First-principles data

MgYPdAu (F-43m), (110) surface, 7.2 Å film; r2SCAN; density of states within about 0.2 eV of the Fermi level: 0.609 states/eV per atom
MnCu2Ge (Cmcm); r2SCAN; magnetic moment: 0.92 μB per atom; vs measured: MnCu2Ge (tetragonal): saturation moment per atom 0.71 μB (printed as average moment per Mn atom)
Ba3Ti2PbO9 (P-3m1), Cl_{O} (next to 2 Ti), 1/18 substitution; HSE06; theoretical widest gap near the Fermi level: 2.350 eV; theoretical gap between filled and empty levels: 0.000 eV
(11-20)-oriented LaAuCu2 surface (R3m), film thickness 4.3 Å; PBEsol; theoretical band gap: 0.00 eV